1. La18Ni12O41 (space group Cm, #8): DFT-r2SCAN ΔEf -2.8 eV atom⁻¹
2. orthorhombic GeSe, non-spin-polarized: r²SCAN+rVV10 ΔEf -0.2 eV atom⁻¹; vs observed: GeSe (Pnma): formation enthalpy = -50.3 kJ/mol (298.15 K)
3. V36C23Cl (space group Pmm2, #25), non-spin-polarized: DFT-r2SCAN ΔEf -0.6 eV atom⁻¹
4. Cu2InO4 (space group I41/a, #88): DFT-r2SCAN ΔEf -1.1 eV atom⁻¹
5. Li4Ag4Au (space group I4/mmm, #139): DFT-r2SCAN ΔEf -0.2 eV atom⁻¹
6. CrNbO4 (space group I41md, #109): DFT-r2SCAN ΔEf -2.7 eV atom⁻¹
7. Mg4Te3Se (space group I-42m): r²SCAN+rVV10 ΔEf -1.1 eV atom⁻¹
8. Ba3ScSb3 (space group R3c, #161): r²SCAN+rVV10 ΔEf -1.2 eV atom⁻¹